Computed values

Calculations on an NbOI2-type monolayer of NbOBr2 (at +2% strain along the metal-oxygen chain axis with the other axis held, in a form with no polar shift, on the polar form's lattice) with r²SCAN+rVV10 (remark: not checked against measurements) yield a total energy with respect to the polar structure of 147.03 meV per 8-atom cell. With r2SCAN, we obtain for a monolayer of NbOI<sub>2</sub>-type NbOFCl (Cl and F on alternate bridges, with the metals paired across Cl) (undisplaced configuration, polar-phase lattice constants) (remark: not checked against measurements) a total energy with respect to the polar structure of 37.59 meV per 8-atom cell. With PBEsol, we obtain for an NbOI2-type monolayer of NbOI2 (at +4% biaxial strain, in a form with no polar shift, on the polar form's lattice) (remark: not checked against measurements) a total energy with respect to the polar structure of 209.42 meV per 8-atom cell.